First-principles data

formula & symmetry & theory & result \\
\hline
YSc$_2$Sn & Cmcm, orthorhombic & r²SCAN & plasma frequency 1.07 eV; rms Fermi velocity 1.38 ×10⁵ m/s; resistivity times mean free path 65.0 ×10⁻¹⁶ Ω m²; lowest plasma frequency 0.76 eV; highest plasma frequency 1.43 eV; resistivity times mean free path along best axis 40.2 ×10⁻¹⁶ Ω m² \\
CH2N4O & P41212 & r2SCAN+rVV10 & formation energy -0.17 eV per atom \\
Pd$_2$VSe$_6$ & C2/m, monoclinic & r2SCAN+rVV10 & magnetic moment 0.18 μB per atom \\
C$_4$H$_7$AsO$_2$S$_2$ & Fdd2, orthorhombic & r2SCAN+rVV10 & electron density of states mass 5.0 m_e; effective density of conduction states at 300 K 2.8e+20 per cm³; distance to the next conduction band 0.00 eV; hole mass 3.2 m_e; hole density of states mass 7.6 m_e; effective density of valence states at 300 K 5.3e+20 per cm³ \\
K$_3$Re$_2$NCl$_{10}$ & I4/mmm, tetragonal & HSE & calculated band gap 2.06 eV \\
Hf2TiPd4As4 & Pm & r²SCAN & electrons per atom (filled shells, As 4s) 1.5; band centre from the Fermi level (filled shells, As 4s) -12.10 eV; electrons per atom (filled shells, As 4p) 3.7; band centre from the Fermi level (filled shells, As 4p) -4.20 eV \\
C$_{10}$H$_8$O$_5$ & P$\bar{1}$, triclinic & r2SCAN+rVV10 & electron density of states mass 6.1 m_e; effective density of conduction states at 300 K 3.8e+20 per cm³; distance to the next conduction band 0.02 eV; hole mass 21 m_e; hole density of states mass 15 m_e; effective density of valence states at 300 K 1.5e+21 per cm³ \\
Am$_5$As$_2$O$_{10}$Cl & C2/m, monoclinic & r2SCAN shifted to the HSE06 gap & calculated onset above band gap 0.10 eV; onset of direct absorption at 10 per μm 2.74 eV; direct absorption at 589 nm 0.00 per μm; efficiency of an ideal solar cell 0.5 μm thick by direct absorption 8.3 % \\
PdCu4Zn & C2/m & r²SCAN & permittivity at 633 nm (ε1) -11; permittivity at 633 nm (ε2) 11 \\
K$_3$SrAm$_2$O$_6$ & C2/m, monoclinic & r²SCAN & nearest neighbours (Am–O) 2.28 Å; nearest neighbours (Sr–O) 2.52 Å; nearest neighbours (K–O) 2.71 Å \\
Ba$_6$Au$_3$N$_2$ & I4/mmm, tetragonal & r²SCAN & electrons per atom (filled shells, Ba 5p) 6.0; band centre from the Fermi level (filled shells, Ba 5p) -13.78 eV; electrons per atom (filled shells, Au 5d) 9.9; band centre from the Fermi level (filled shells, Au 5d) -4.50 eV; electrons per atom (filled shells, N 2p) 4.7; band centre from the Fermi level (filled shells, N 2p) -1.51 eV \\
VIrCuGa & F$\bar{4}$3m, cubic & r²SCAN & electrons per atom (filled shells, V 3d) 3.9; band centre from the valence band top (filled shells, V 3d) -2.19 eV; electrons per atom (filled shells, Ir 5d) 8.0; band centre from the valence band top (filled shells, Ir 5d) -3.55 eV; electrons per atom (filled shells, Cu 3d) 9.7; band centre from the valence band top (filled shells, Cu 3d) -3.25 eV \\